HSE run on Ge, diffusion of Ge-site Se via Ge vacancies, path: the lowest for long-range travel, charge -2 finished: migration barrier = 1.28 eV
RPBE run on nickel adatom on the mixed aluminum–nickel termination of CsCl-type NiAl(211), bulk-truncated surface (remark: the same calculation in r2SCAN missed its lab check on pure metals' adatoms; its lowest form is Ni on Al's site plus Al adatom) finished: Em (∥ [01-1]) = 0.91 eV, sum of formation and migration energies for diffusion along [01-1], stoichiometric composition at 300 °C = 1.49 eV, hopping barrier along [01-1] measured from the deepest metastable state on the hop path = 0.77 eV, TS energy along [01-1] relative to the unreconstructed defect = 0.85 eV, hopping barrier across [01-1] = 0.62 eV, activation energy for diffusion perpendicular to [01-1] (formation + migration), stoichiometric crystal at 300 °C = 1.20 eV
PBEsol on r²SCAN geometries run on Ti2N (titanium nitride) (space group P42/mnm, #136), vacancy-mediated Co diffusion, occupying the Ti lattice site, associated with a missing Ti atom (remark: not checked against measurements; activation energies built on it missed their lab check) finished: 3D migration barrier = 2.39 eV, highest transition-state energy among the impurity hops, referenced to the ground-state impurity–vacancy complex = 2.12 eV
r²SCAN run on Al vacancy on Al/Lu-terminated C15 Al2Lu(110), bulk-terminated, minimum-surface-energy termination (remark: this method missed its lab check on pure metals' adatoms; its lowest form is Al vacancy plus Al on Lu's site plus Lu on Al's site; uses lower magnetic states in which it wasn't relaxed; a lower electronic state may exist; this ideal face wouldn't be stable in equilibrium) finished: Em (∥ [-110]) = 1.00 eV, sum of formation and migration energies for diffusion along [-110], stoichiometric composition at 300 °C = 1.78 eV, hopping barrier along [-110] measured from the deepest metastable state on the hop path = 0.90 eV